1. GaAlP2 in R3m, +1.5% biaxial strain in the (0001) plane: PW91 energy relative to the unstrained cell 5.239 meV/atom, mean in-plane stress, positive in tension 2.642 GPa
2. HfWN2 in Imm2: PET-OMat-S (machine-learned potential) lowest optical phonon at the zone centre (negative if imaginary) 106.0 cm⁻¹
3. MnS (manganese sulfide) in P6_3/mmc: PBEsol calculated band gap 0.0 eV
4. NiO (nickel oxide) in R-3m, -2.4% axial strain in the [0001] direction: PBEsol (remark: doubtful: the k-points may have missed a band edge, or a crossing of bands) mean electron mass 0.91 m_e